Task: estimate the optB88-vdW result for zinc-site mercury (site 4 of 7) in Zn₇CdS₈ (Pm, monoclinic) (site fraction 1/14) (remark: doubtful: it includes the strain energy of another functional's geometry).
Answer: substitution energy E_sub 1.71 eV

Task: estimate the DFT-PBEsol result for padmaite (BiPdSe).
Answer: volume per atom 22.1 Å³ per atom

Task: estimate the DFT (r2SCAN) result for Co₇FeNb₈Si₈ (P-4m2, tetragonal) (two widely spaced dopants).
Answer: minimum distance between the two iron atoms 5.608 Å

Q: What does DFT-PBEsol give for Cd₃S₂Se (010) (Fdd2, orthorhombic) (film 12.5 angstroms in thickness)?
A: The EA is 4.53 eV.